Calculated properties

As measured, CdSnO3 (perovskite type, Pnma) has a density of 7.615 g/cm³ (X-ray cell volume). We ran DFT-r2SCAN on rhombohedral CdSnO3 and found that its ρ is 7.12 g/cm^3, its energy above the convex hull of competing phases is 0 meV atom⁻¹ and its cohesive energy per atom is 4.18 eV atom⁻¹.

We ran DFT-r2SCAN on the Ni2Si(310) surface (I4/mmm, #139) (without spin polarization) and found that its surface formation energy is 1.7 J/m².

We ran DFT-r2SCAN on Zr4Os7Ge6 (Im-3m) and found that its volume per atom is 16 Å^3/atom.

When the ZnV2O6(201) surface (C2/m, #12) is calculated with DFT-r2SCAN, the ionization energy is 8.5 eV.

When the InGeSe(0001) surface (R-3m, #166) is calculated with HSE06, as a correction to r²SCAN+rVV10, the HSE06-calculated ionization energy (IE) is 5.40 eV and the depth of the HSE06 conduction band minimum below the vacuum level is 4.65 eV.

When HgAu2GeTe2Se2 (C2, #5) is calculated with HSE06+D3, the calculated VBM–CBM gap is 1.6 eV.

We ran r²SCAN+rVV10 on Pr3AsBr3 (I4132) and found that its K0 is 38 GPa.

When TaRh6In5 (Cmmm, #65) is calculated with DFT-r2SCAN, the ρ is 11.59 g/cm^3, the energy above the convex hull of competing phases is 3 meV atom⁻¹, the cohesive energy per atom is 4.92 eV atom⁻¹ and the DOS at the Fermi level is 0.35 per eV per atom.

When the Ni2HfGe(211) surface (Fm-3m, #225) (without spin polarization) is calculated with DFT-r2SCAN, the work function Φ is 4.3 eV.

We ran r²SCAN+rVV10 on CeTe2I2 (C2/m, #12) and found that its formation energy is -1.1 eV atom⁻¹.

When the Zn2SnSiN4(010) surface (Pc, #7) is calculated with r²SCAN+rVV10, the ionization energy is 5.2 eV.

We ran DFT-r2SCAN on Fe3Rh4Ge (Im-3m, #229) and found that its K0 is 220 GPa.

We ran DFT-r2SCAN on CsZn4P3 (P4/mmm, #123) and found that its ρ is 4.72 g/cm^3, its energy above the convex hull of competing phases is -46 meV atom⁻¹ and its cohesive energy per atom is 2.51 eV atom⁻¹.

When Cs2CoSiO4 (Cmc2_1, #36) is calculated with r²SCAN+U, the ρ is 4.66 g/cm^3 and the energy above the convex hull of competing phases is -28 meV atom⁻¹.

We ran the study of adsorption in HSE06 (starting from r²SCAN's structures) on the TiNbGa(11-20) surface (P6_3/mmc, #194) and found that its DFT-HSE06 adsorption energy of atomic chlorine is -2.783 eV.

We ran r²SCAN+rVV10 on CsAuTe2Se (C2/c, #15) and found that its K0 is 18 GPa.